Computed values

one N atom on a free-standing h-BN monolayer with a single-hexagon pore (six atoms removed), each of the 6 pore-edge atoms saturated by one H
functional: HSE06-D3(BJ) on r2SCAN+rVV10 geometries
remark: r2SCAN+rVV10 missed the one such barrier measured; the atom probably desorbs more easily than it passes; assumes that the spin changes freely; changing places with one of the sheet's atoms may be far easier; partly strain, at r2SCAN+rVV10's lattice constant
penetration barrier through the sheet from the landing site: 1.24 eV

cubic W (Im-3m), freestanding 1.12 nm (110) film, 5-atomic-layer slab, ordered Cl adsorption on the top side at a coverage of 7 × 10¹⁴ atoms/cm², conduction along [001] at 300 K
functional: PBEsol on rescaled r2SCAN geometries
remark: not checked against measurements; the adsorbed atoms are so close that they probably repel and overlap
conductance per unit width in the ballistic limit: 12.1 G₀/nm
ballistic conductance per unit cross-sectional area: 0.837 ×10¹⁵ S/m²
ballistic G/A as a fraction of the bulk value: 0.846
fraction of bulk conductivity at the same constant scattering time: 0.587
ballistic conductance ratio G/G_clean (same crystallographic direction): 0.652

β-Si3N4(0001) with 6.0 NH2 and 6.0 NH per nm², reaction N-H* + ZrCl4 → N-ZrCl3* + HCl (first ligand exchange), 1.50 nm² cell
functional: ωB97M-V//r2SCAN+rVV10 with a CCSD(T) cluster correction
remark: r2SCAN+rVV10 missed its lab check on barriers; a higher saddle may lie on the way; other bonds change too
activation barrier, largest rise from a minimum to a saddle: 0.95 eV

half a monolayer of O in threefold-hollow sites on Mo(110), 2×1, band of the S-H stretch of SH bonded to three Mo (one mode per cell) at the reacting site after the step H2S → SH* + H* (H2S dissociates at a bond to H), slab model with a cell area of 1.1 nm²
functional: DFT-PBEsol
remark: such values missed their lab check in r2SCAN+rVV10; the product may have lower forms
harmonic frequency: 2379 cm⁻¹